DFT results

| Compound | System | Functional | Remark | Harmonic ΔG_ads at 200 °C, 10 Pa [eV] | Harmonic ΔG_ads at 300 °C, 10 Pa [eV] | Harmonic ΔG_ads at 400 °C, 10 Pa [eV] |
|---|---|---|---|---|---|---|
| CH2CHCCH/Ir(211) | - | RPBE//rev-vdW-DF2 | the same calculation in rev-vdW-DF2 missed its lab check on binding energies | -1.33 | -1.01 | -0.70 |
| MoOCl2 adsorbed on Si-terminated Mo3Si(110) | - | RPBE//rev-vdW-DF2 | the same calculation in rev-vdW-DF2 missed its lab check on binding energies; some starts fell apart, so it may be short-lived | -0.73 | -0.43 | -0.13 |
| MoCl3/Mo(110) | - | rev-vdW-DF2 | this method missed its lab check on binding energies; some starts fell apart, so it may be short-lived | -3.48 | -3.19 | -2.90 |
| SiCl3N(C(CH3)(NCH(CH3)2))(CH(CH3)2) adsorbed at the CoSi(100) facet with mixed cobalt and silicon termination | - | r²SCAN+rVV10//rev-vdW-DF2 | the same calculation in rev-vdW-DF2 missed its lab check on binding energies; a lower, chelated state may have been missed; the slab's lower magnetic state isn't used | 0.30 | 0.60 | 0.89 |
| NiF2 adsorbate on the Ni/Si-terminated NiSi(111) facet | - | rev-vdW-DF2 | this method missed its lab check on binding energies; some starts fell apart, so it may be short-lived | -3.11 | -2.84 | -2.58 |
| SiF2 adsorbate on the Si/Ti-terminated Ti5Si3(0001) facet | - | rev-vdW-DF2 | this method missed its lab check on binding energies; the program warned about an electronic state | -1.35 | -1.08 | -0.82 |
| CH3C(CH3)O/Cu(111) | - | rev-vdW-DF2 | this method missed its lab check on binding energies | 0.76 | 1.00 | 1.23 |
| HN(CH3)2 adsorbed on Si-terminated IrSi(011) (axes b < a < c) | - | r²SCAN+rVV10//rev-vdW-DF2 | the same calculation in rev-vdW-DF2 missed its lab check on binding energies | -0.66 | -0.40 | -0.15 |
| SiH3F* on the Si-terminated hexagonal MoSi2(10-11) surface | - | optB88-vdW//rev-vdW-DF2 | the same calculation in rev-vdW-DF2 missed its lab check on binding energies | 0.73 | 0.94 | 1.14 |
| CH3CHCH2 adsorbate on an ε-TaN(10-11) slab with N termination | - | optB88-vdW//rev-vdW-DF2 | the same calculation in rev-vdW-DF2 missed its lab check on binding energies | -0.70 | -0.41 | -0.14 |
| NO/Ru(10-15) | - | optB88-vdW//rev-vdW-DF2 | the same calculation in rev-vdW-DF2 missed its lab check on binding energies | -1.87 | -1.61 | -1.35 |
| adsorbed HCHO on Si-terminated C54-TiSi2(111) | - | r²SCAN+rVV10//rev-vdW-DF2 | the same calculation in rev-vdW-DF2 missed its lab check on binding energies | -0.40 | -0.13 | 0.13 |
| cyclo[CH2CH2CH2CHCH] adsorbed on Al-terminated γ-TiAl(110) | - | r²SCAN+rVV10//rev-vdW-DF2 | the same calculation in rev-vdW-DF2 missed its lab check on binding energies; the slab's lower magnetic state isn't used | 0.62 | 0.86 | 1.09 |
| NHNH adsorbed on Pt(111) | - | optB88-vdW//rev-vdW-DF2 | the same calculation in rev-vdW-DF2 missed its lab check on binding energies | -0.18 | 0.08 | 0.34 |
| Co(CO)3(NO) adsorbed on Al/Co-terminated CoAl(110) | - | rev-vdW-DF2 | this method missed its lab check on binding energies; some starts fell apart, so it may be short-lived | -1.45 | -1.15 | -0.86 |
| adsorbed SiCl3F on Si-terminated tetragonal WSi2(112) | - | r²SCAN+rVV10//rev-vdW-DF2 | the same calculation in rev-vdW-DF2 missed its lab check on binding energies | 0.80 | 1.04 | 1.27 |
| Ru(dmbd)(CO)3 adsorbed on Ru/Si-terminated CsCl-type RuSi(110) | dmbd: 2,3-dimethylbutadiene | r²SCAN+rVV10//rev-vdW-DF2 | the same calculation in rev-vdW-DF2 missed its lab check on binding energies | 0.34 | 0.62 | 0.89 |
| CO/CoSi2(111) (Si-terminated) | - | r²SCAN+rVV10//rev-vdW-DF2 | the same calculation in rev-vdW-DF2 missed its lab check on binding energies | -0.57 | -0.33 | -0.10 |
| atomic I adsorbed on Al-terminated Al3Ti(110) | - | rev-vdW-DF2 | this method missed its lab check on binding energies | -1.73 | -1.53 | -1.33 |
| AlH(CH3)2 adspecies on the Al termination of CuAl2(001) (theta phase) | - | RPBE//rev-vdW-DF2 | the same calculation in rev-vdW-DF2 missed its lab check on binding energies | 0.33 | 0.59 | 0.84 |
| CH3CH(CH3)CH(CH3)CH3/RuAl(100) (Al-terminated) | - | optB88-vdW//rev-vdW-DF2 | the same calculation in rev-vdW-DF2 missed its lab check on binding energies | 0.54 | 0.77 | 1.00 |
| CoCl2/Co(0001) | - | rev-vdW-DF2 | this method missed its lab check on binding energies | -2.09 | -1.83 | -1.57 |
| Al(C2H5)2I/Al3Ta(110) (Al-terminated) | - | r²SCAN+rVV10//rev-vdW-DF2 | the same calculation in rev-vdW-DF2 missed its lab check on binding energies; some starts fell apart, so it may be short-lived | -0.50 | -0.21 | 0.08 |
| BH2OC(CF3)(CHC(CF3)(O)) adsorbate on Rh(111) | - | r²SCAN+rVV10//rev-vdW-DF2 | the same calculation in rev-vdW-DF2 missed its lab check on binding energies; a bond is so stretched that an adsorbate may be little more than its pieces; some starts fell apart, so it may be short-lived; the slab's lower magnetic state isn't used | -1.85 | -1.55 | -1.26 |